Calculated properties

Calculations on the reaction S-S + H2O → S-OH + H-S of one molecule with one S-S bond in amorphous-phase GeS2 (at one 2.06 Å bond picked as typical, with the attacked S bonded to 1 S and 1 Ge, and the leaving S to 1 S and 1 Ge at an angle of 102° to the bond, with the molecule beside it, before it reacts) with r2SCAN+rVV10 (remark: a learned potential made the glass) yield a distance from the attacked S to the leaving S of 2.05 Å, a distance from the attacked S to the molecule's O of 3.15 Å, a distance from the molecule's O to the transferred H of 0.97 Å and a distance from the leaving S to the transferred H of 3.66 Å.